MoSTe [R3m, no. 160], (0001) plane strained biaxially by -1% by HSE06+D3(BJ) → calculated band gap 0.96 eV
Heusler Co2GaTi by r²SCAN-L → calculated band gap 0.00 eV
CuInMn2Te4 [I-42m, no. 121] by PBEsol → calculated band gap 0.71 eV
AuPd4Sc [F-43m, no. 216] by PBEsol → calculated band gap 0.00 eV